Computed values

IrGeP in Pmn2₁
functional: r2SCAN+SOC
computed band gap: 0.15 eV

AuPtTi (001) in P4/nmm, 8.5-Å-thick slab
functional: AM05
computed band gap: 0.00 eV

In₃Ho in Pm3̄m
functional: HSE06
computed band gap: 0.00 eV

Zn₂Mg₂S₃Se in Amm2
functional: LDA
computed band gap: 2.00 eV